WFe3Li4O8 [C2], element: Fe by r²SCAN+U+V (U and V by linear response) → band gap by r2SCAN+U+V 2.94 eV